First-principles data

| crystal | method | shortest Hf-Si distance (adsorbate Hf, surface Si) [angstrom] | shortest Hf-Hf bond length at the adsorbate/surface interface [angstrom] | shortest C-Si distance (adsorbate C, surface Si) [angstrom] | shortest C-Hf distance (adsorbate C, surface Hf) [angstrom] | longest hafnium-carbon bond length in the adsorbate [angstrom] | longest carbon-carbon bond length in the adsorbate [angstrom] |
|---|---|---|---|---|---|---|---|
| Hf(cyclo[CCHCHCHCH]) adsorbed on Si-terminated HfSi(210) (axes b < c < a) | rev-vdW-DF2 | 2.53 | 3.07 | 1.96 | 2.57 | 2.58 | 1.47 |